* cubic Cu (Fm$\bar{3}$m, cubic), Mg_Cu–S_Cu defect pair, supercell of 108 sites, pair distance 3.48 Å, ideal sites 3.57 Å apart, 4 shared host neighbours: r2SCAN minimum S-Cu distance 2.49 Å, offset Δr(S) from the lattice site 0.12 Å